DFT results

Within DFT-LDA, ScInGaAl3P6 in P3, No. 143 is found to have an average volume per atom of 21.6 Å^3/atom.